{"compound": "Cu", "system": "under 9 GPa pressure", "method": "SevenNet-l3i5 (machine-learned potential)", "enthalpy referenced to the hcp (A3) phase [meV/atom]": 0.230}